Simulation summary

crystal	symmetry	functional	net magnetization [μB/atom]
KIr2Ge2	P4/mmm	r2SCAN meta-GGA	0.00